DFT results

Within r2SCAN meta-GGA, C2 I1 K1 N2 [C2/m, monoclinic] (under uniaxial strain of -1% in the [010] direction) is found to have a unit-cell edge length a of 7.371 Å, a unit-cell edge length b of 4.484 Å, a c lattice constant of 9.059 Å, a density ρ of 2.422 g/cm3, an average nearest-neighbor distance of 1.633 Å and a distance from potassium to the closest atom in its first coordination shell of 2.847 Å.